DFT results

At the r2SCAN level, the Mg-vacancy pair (Mg_W–Va_W) in tungsten (W) in Im-3m, cubic (in the energetically most favorable arrangement on its migration route) (remark: the same calculation in PBEsol missed its lab check) shows a V_rel of -4.6 Å³. According to ωB97M(2) with measured sublimation enthalpies, the reaction 3/2 Zn(C2H5)2(g) + RuOF4(g) → Ru(s) + 3/2 ZnF2(g) + 1/2 CF2O(g) + 5/2 C2H6(g) + 1/2 CO(g) (remark: the same calculation in ωB97M-V missed its lab check) has a reaction enthalpy at 298 K of -6.39 eV. At the PBE0-D3(BJ)//ωB97X-D3(BJ) level, SiHFClBr → SiHClBr + F (gas phase) (remark: not checked against measurements) shows a dissociation energy at 0 K of 6.30 eV. At the HSE06-D3(BJ)//r²SCAN+rVV10 level, MoO2Cl2 adsorbed on a full inhibitor layer of methanesulfonic acid (bound by MeSO3H + NH2* → CH3SO3* + NH3; 3.4 per nm²), less one molecule per cell, on amorphous Si3N4 with 4.3 NH2 and 4.3 NH per nm² (1.16 nm² cell) (remark: not checked against measurements; one patch of a glass that a learned potential made; the slab has a lower form) shows an adsorption energy for molecular (undissociated) adsorption, negative if favourable of -1.21 eV.